Calculated properties

formula	space group	case	theory	remark	energy per atom referenced to the P-3m1 structure [meV/atom]
Gd2O3	P6/mmm	-	r2SCAN	doubtful: it includes the strain energy of another functional's geometry	208.9
intermetallic TiTa	Pm-3m	-	PET-OMAD-S (machine-learned potential)	-	-38.27
H2CdO2	P3m1	-	SevenNet-0+D3(BJ) (machine-learned potential)	-	170.9
sodium nickel oxide Na2NiO2	Cmc21	-	PBEsol	-	-309.5
zinc-blende Si0.5Sn0.5	-	-	PET-OMat-S (machine-learned potential)	-	-99.40
ReRu	Pm-3m	-	LAK	doubtful: it includes the strain energy of another functional's geometry	505.2
lithium silver fluoride Li2AgF3	P63/mcm	-	RPBE+D3	doubtful: it includes the strain energy of another functional's geometry	46.19
α-nickel(II) sulfide	P63/mmc	initialized in the P63/mmc phase	RPBE	doubtful: it includes the strain energy of another functional's geometry	0.01
ordered Ta0.5Nb0.5C	P3m1	-	LDA	doubtful: it includes the strain energy of another functional's geometry	-1.80
lanthanum oxide	P6/mmm	initialized in the P-62m phase	PBEsol	doubtful: it includes the strain energy of another functional's geometry	247.3
scandium monoselenide	P63mc	-	LDA	doubtful: it includes the strain energy of another functional's geometry	346.0
ordered Sn0.5Ge0.5	P63mc	-	LDA	-	-80.22
tin silicide SnSi2	I4/mmm	-	GFN1-xTB (tight binding)	-	89.55